Task: estimate the r2SCAN result for a vacancy of Al in alpha-Al2O3 (R-3c) (net spin 2 μB at charge +1 and 3 μB at charge 0, in a metastable form at charge 0) (remark: the spin is unsure; a lower electronic state was found; one charge would lose its carrier to a band; such values missed their lab check).
Answer: reorganization energy in charge state 0, from the optimized geometry of charge state +1 4.31 eV

Task: estimate the r2SCAN+rVV10 result for polar orthorhombic (Pca21) HfO2 with Yb on 18.8% of the cation sites and compensating vacancies on 4.69% of the O sites (stress-free, one quasi-random Hf26Yb6O61 cell, single domain, axis 1 the long one and 3 along the polarization as counted from fluorite) (remark: not checked against measurements; the polar phase is strongly distorted; a more distorted form of the stress-free polar phase is lower).
Answer: piezoelectric strain coefficient d33 0.9 pm/V, piezoelectric strain coefficient d31 5.1 pm/V, piezoelectric strain coefficient d32 -2.0 pm/V, piezoelectric strain coefficient d15 9.2 pm/V, piezoelectric strain coefficient d24 16.5 pm/V and film piezoelectric modulus d33,f under substrate clamping, along c 1.41 pm/V

Task: estimate the HSE06 ΔSCF on r2SCAN geometries result for an In atom (with a share of the trapped electrons; neighbours O at 2.15, 2.15, 2.15 and 2.47 Å; nearest metal In at 2.75 Å; 2.03 Å from the defect) at an O vacancy (charge 0; the missing O was bonded to 2 In and 1 Ga; nearest metals In at 1.5 Å, In at 2.0 Å, Ga at 2.9 Å, Ga at 3.2 Å and In at 3.2 Å) in low-density amorphous InGaZnO4 (5.53 g/cm³) (remark: not checked against measurements; a learned potential made the glass).
Answer: core-electron binding energy shift ΔCEBE of In 3d from the In mean in the defect-free film -0.23 eV

Task: estimate the harmonic transition-state theory on rev-vdW-DF2 result for the CH3CH(CH3)NCCHNC(C)CH3* fragmentation step giving CH3CH(CH3)NCCHN* + CH3CC* on a CoAl(110) slab with an Al/Co mixed termination (remark: this method missed its lab check on barriers; the program warned about an electronic state).
Answer: lg(k_fwd/s⁻¹) at 200 °C 5.1, lg(k_fwd/s⁻¹) at 300 °C 6.6, lg(k_fwd/s⁻¹) at 400 °C 7.6 and log10 of the reverse rate coefficient in s⁻¹ per surface site at 300 °C, for unit coverages of the reacting species 5.6

Task: estimate the r2SCAN result for FeB-type YNi (structure optimized with r2SCAN, axes chosen so that a > c > b).
Answer: Sharvin conductance per unit area through the (001) plane 0.360 ×10¹⁵ S/m², Sharvin conductance per unit area through the (100) plane 0.504 ×10¹⁵ S/m², Sharvin conductance per unit area through the (010) plane 0.557 ×10¹⁵ S/m², Sharvin conductance per unit area through the (110) plane 0.574 ×10¹⁵ S/m², Sharvin conductance per unit area through the (101) plane 0.431 ×10¹⁵ S/m² and Sharvin conductance per unit area through the (011) plane 0.493 ×10¹⁵ S/m²

Q: What does HSE06 give for the (Ga_Si–Ga_Si) defect complex in silicon-I (charge -1, spin 1/2, about D3d symmetry, nucleus: Si with 4 Si at 2.36 Å, 6.54 Å from the atom with the most spin, mean of 6 alike) (remark: the isotropic part lacks core polarization)?
A: The ²⁹Si isotropic hyperfine coupling constant is -0.28 MHz and the axial spin-dipolar term b of the ²⁹Si A-tensor (A∥ = a_iso + 2b) is -0.35 MHz.

Task: estimate the r2SCAN result for V_O in wurtzite beryllia (P63mc) (charge 0, atom: O with 4 Be at 1.64 to 1.66 Å, 2.7 Å from the defect) (remark: leaves out electrons in basins with no nucleus).
Answer: O Bader charge q (ground state) -1.74 e and Bader charge difference Δq of O (defective minus pristine crystal) -0.02 e

Q: What does optB88-vdW//rev-vdW-DF2 give for Cl atom transfer from adsorbed Al(CH3)2Cl2 to the Al-terminated θ-CuAl2(001) surface, leaving Al(CH3)2Cl* (remark: the same calculation in rev-vdW-DF2 missed its lab check)?
A: The ETS − EIS, with the adsorbed reactant as initial state is 0.18 eV.